rev-vdW-DF2 run on the reaction CHCF2* → CCF2* + H* on Ir(111) (remark: not checked against measurements) finished: reaction energy relative to isolated adsorbed species, without coadsorbate interactions = -0.16 eV
optB88-vdW//rev-vdW-DF2 run on elementary step COH* + * → CO* + H* on Mo(321) (remark: not checked against measurements) finished: reaction energy relative to isolated adsorbed species, without coadsorbate interactions = -1.23 eV
rev-vdW-DF2//r2SCAN+rVV10 run on pristine Ru(0001), reaction Hf(NO3)4 → HfN4O12* (with its ring open) at a full inhibitor layer of butanethiol (bound by BuSH → C4H9S* + ½ H2; 5.7 per nm²), less one molecule per cell,, 1.57 nm² supercell (remark: not checked against measurements; the inhibitors move aside, over an unknown barrier) finished: energy of the adsorbed products relative to the separated reactants = -1.72 eV
HSE06-D3(BJ)//r2SCAN+rVV10 run on amorphous SiO2 with 4.1 OH/nm², reaction O-H* + Mo(NMe2)4 → O-Mo(NMe2)3* + HNMe2 (Mo(NMe2)4 = tetrakis(dimethylamido)molybdenum) at a full inhibitor layer of (dimethylamino)trimethylsilane (bound by SiMe3(NMe2) + H* → SiC3H9* + C2H7N; 2.8 per nm²), less one molecule per cell,, 1.45 nm² supercell (remark: not checked against measurements; its electronic state is in doubt; one patch of a glass that a learned potential made; the slab has a lower form) finished: energy of the adsorbed products relative to the separated reactants = -0.97 eV
HSE06-D3(BJ)//r2SCAN+rVV10 run on Si(100)-(2×1) slab fully H-capped at the dimers, one H per dimer atom, etch step (*Ge)(*Si)(*SiH)SiH + F2(g) → (*Si)(*SiH)SiHF + *GeF (F2 breaking the Si-Ge back bond; Ge in place of one of the site's Si neighbours), 1.18 nm² surface cell (remark: not checked against measurements) finished: reaction energy from the separated reactants to the product = -6.00 eV